Calculated properties

* rhombohedral ordered Sn0.5Ge0.5 (0001) surface (space group R-3m, no. 166), 14.4 Å film, hydrogen-capped: GGA-PBEsol (remark: doubtful: it includes the strain energy of another functional's geometry) surface energy relative to the bulk and H2 molecules 0.409 J/m²
* R8 Ge (11-20) surface (space group R-3, no. 148), 12.5 Å film, hydrogen-capped: PET-OMAD-S (machine-learned potential) surface energy relative to the bulk and H2 molecules 0.444 J/m²
* tetragonal SnSi2Ge3 (100) surface (space group I-4m2, no. 119), 8.2 Å film, hydrogen-capped: SevenNet-0 (machine-learned potential) surface energy relative to the bulk and H2 molecules 0.123 J/m²
* monoclinic ordered Sn0.5Ge0.25Si0.25 (001) surface (space group C2/m, no. 12), 15.0 Å film, hydrogen-capped: PBE+D3 (remark: doubtful: it includes the strain energy of another functional's geometry) surface energy relative to the bulk and H2 molecules 0.818 J/m²
* zinc-blende SnC (110) surface, 5.3 Å film, hydrogen-capped: WC (remark: doubtful: it includes the strain energy of another functional's geometry) surface energy relative to the bulk and H2 molecules -0.304 J/m²
* 4H-SiC (10-10) surface (space group P6_3mc, no. 186), 8.0 Å film, hydrogen-capped: GGA-PBEsol surface energy relative to the bulk and H2 molecules -0.017 J/m²
* rhombohedral ordered Sn0.25Si0.25Ge0.5 (11-20) surface (space group R3m, no. 160), 4.1 Å film, hydrogen-capped: PET-OMat-S (machine-learned potential) surface energy relative to the bulk and H2 molecules 0.175 J/m²
* monoclinic ordered Si0.75Ge0.25 (010) surface (space group Cc, no. 9), 6.7 Å film, hydrogen-capped: PET-OMAD-S (machine-learned potential) surface energy relative to the bulk and H2 molecules 0.152 J/m²
* gray tin (Sn), (110)-oriented surface, 9.4 Å film, hydrogen-capped: PET-MAD-S 1.6 (machine-learned potential) surface energy relative to the bulk and H2 molecules 0.592 J/m²
* trigonal SnGe4Si (11-20) surface (space group P3m1, no. 156), 6.2 Å film, hydrogen-capped: r²SCAN+D3(BJ)-ATM surface energy relative to the bulk and H2 molecules 0.326 J/m²
* monoclinic Ge2Si (001) surface (space group C2/c, no. 15), 9.7 Å film, hydrogen-capped: PET-MAD-S 1.6 (machine-learned potential) surface energy relative to the bulk and H2 molecules 0.306 J/m²
* trigonal ordered Si0.5Ge0.25Sn0.25 (11-20) surface (space group P3m1, no. 156), 6.2 Å film, hydrogen-capped: MACE-MPA-0 (machine-learned potential) surface energy relative to the bulk and H2 molecules 0.180 J/m²
* 2H-Si0.5Ge0.5 (11-20) surface, 9.9 Å film, hydrogen-capped: GGA-PBEsol (remark: doubtful: it includes the strain energy of another functional's geometry) surface energy relative to the bulk and H2 molecules 0.264 J/m²
* orthorhombic GeSi5 (010) surface (space group Imm2, no. 44), 17.4 Å film, hydrogen-capped: LDA (remark: doubtful: it includes the strain energy of another functional's geometry) surface energy relative to the bulk and H2 molecules 0.117 J/m²
* rhombohedral ordered Sn0.25Ge0.75 (11-20) surface (space group R3m, no. 160), 8.3 Å film, hydrogen-capped: r²SCAN surface energy relative to the bulk and H2 molecules 0.328 J/m²
* monoclinic GeSi2 (001) surface (space group C2/m, no. 12), 11.5 Å film, hydrogen-capped: vdW-DF-cx (remark: doubtful: it includes the strain energy of another functional's geometry) surface energy relative to the bulk and H2 molecules 0.294 J/m²
* cubic Si (110) surface (space group Ia-3, no. 206), 4.7 Å film, hydrogen-capped: GGA-PBE surface energy relative to the bulk and H2 molecules 0.066 J/m²
* trigonal ordered Ge0.75Si0.25 (11-20) surface (space group P3m1, no. 156), 8.0 Å film, hydrogen-capped: GGA-PBE surface energy relative to the bulk and H2 molecules 0.286 J/m²
* cubic C (111) surface (space group Fd-3m, no. 227), 4.1 Å film, hydrogen-capped: GGA-PBE surface energy relative to the bulk and H2 molecules -0.962 J/m²
* orthorhombic SnSi2 (010) surface (space group Imm2, no. 44), 6.2 Å film, hydrogen-capped: GGA-PBE surface energy relative to the bulk and H2 molecules 0.287 J/m²
* trigonal SnGe2 (11-20) surface (space group P3m1, no. 156), 8.5 Å film, hydrogen-capped: GGA-PBEsol surface energy relative to the bulk and H2 molecules 0.353 J/m²
* trigonal Ge5Si (11-20) surface (space group P3m1, no. 156), 4.0 Å film, hydrogen-capped: RPBE (remark: doubtful: it includes the strain energy of another functional's geometry) surface energy relative to the bulk and H2 molecules 0.283 J/m²
* trigonal SnSi5 (11-20) surface (space group P3m1, no. 156), 5.9 Å film, hydrogen-capped: SCAN (remark: doubtful: it includes the strain energy of another functional's geometry) surface energy relative to the bulk and H2 molecules 0.087 J/m²
* trigonal ordered Si0.5Sn0.5 (11-20) surface (space group P3m1, no. 156), 8.5 Å film, hydrogen-capped: GGA-PBE (remark: doubtful: it includes the strain energy of another functional's geometry) surface energy relative to the bulk and H2 molecules 0.283 J/m²